Simulation summary

CaGdO₂ (R3̄m, #166), Co in an interstitial position (Coᵢ) by r2SCAN meta-GGA -> difference in total cell magnetic moment (with minus without one interstitial Co atom) 0.26 Bohr magnetons